Simulation summary

A Ga atom (neighbours O at 1.83, 1.89 and 1.90 Å; H at 1.61 Å; nearest metal Zn at 3.01 Å; 1.61 Å from the defect) at an O vacancy holding two H (charge 0; as two H on metals; the missing O was bonded to 1 In, 1 Ga and 1 Zn; nearest metals Ga at 1.7 Å, Zn at 1.8 Å, In at 2.7 Å, Zn at 2.8 Å and In at 3.5 Å) in amorphous InGaZnO4 of low density (5.24 g/cm³) was studied in r²SCAN ΔSCF (remark: not checked against measurements; a learned potential made the glass), where its ΔBE(Ga 2p) relative to the Ga mean in the defect-free film equals 0.01 eV.